formula, symmetry, case, method, remark, "near-Fermi-level density of states (DOS, window half-width ≈ 0.2 eV) [states/eV per atom]"
A15 V3Ir, Pm-3n, +4.5% shear strain between [110] and [001], rMGGAC, "doubtful: the run may have ended in a false, metastable or unconverged electronic or spin state", 0.642